Calculated properties

We ran HSE06@PBE on the indium gallium oxide InGaO₃ [#161] (R3 chemical order, 100% hetero-pairs) and found that its calculated electronic band gap is 2.96 eV. In the lab, InGaO3 (β-Ga2O3 type, C2/m) shows a band gap of 3.3 eV (approximate).
When Si2GeSn [Cm] (-1% uniaxial strain along [100]) is calculated with DFT (LDA), the calculated electronic band gap is 0.00 eV.